Computed values

Crystal; System; Functional; Remark; Core-level Sc 2p binding-energy shift (relative to the same site in the perfect crystal) [eV]; Core-level Sc 2p binding-energy shift (relative to the mean over Sc's sites in the perfect crystal) [eV]; Initial-state part of the Sc 2p shift (relative to the same site in the perfect crystal) [eV]; Final-state (screening) part of the Sc 2p shift (relative to the same site in the perfect crystal) [eV]
cubic Sc2O3; F on the O site, charge +1, atom: Sc with 5 O at 2.03 to 2.14 Å and 1 F at 2.25 Å, 2.3 Å from the defect; r2SCAN ΔSCF; such values missed their lab check, which had only other elements; 0.47; 0.44; 0.44; 0.03